{"formula": "InP", "case": "defect pair of a N-for-P substitution and the In vacancy, charge -2, spin 1/2, about Cs symmetry, nucleus: P with 4 In at 2.56 to 2.58 Å, 4.06 Å from the atom with the most spin, mean of 2 alike", "xc": "hybrid DFT (HSE06)", "remark": "the isotropic part lacks core polarization", "isotropic component of the phosphorus-31 hyperfine tensor [MHz]": 35.9, "axial hyperfine parameter b of phosphorus-31 (with A∥ = a + 2b) [MHz]": 14.6}
{"formula": "zinc-blende GaP", "sg": "F-43m", "case": "Mg on Ga's site next to Mg on Ga's site, charge -1, spin 1/2, about C2v symmetry, nucleus: P with 3 Ga at 2.33 to 2.35 Å and 1 Mg at 2.48 Å, 3.89 Å from the atom with the most spin, mean of 2 alike", "xc": "DD-PBE0 on HSE06 geometries", "remark": "probably depends on the cell's size; the isotropic part lacks core polarization", "isotropic component of the phosphorus-31 hyperfine tensor [MHz]": 33.2, "axial hyperfine parameter b of phosphorus-31 (with A∥ = a + 2b) [MHz]": 33.5}